Computed values

- monoclinic BrCa₄ClH₆ in C2/m, no. 12, +0.75% biaxial strain in the (010) plane: DFT (PBEsol) static ε_r 14.2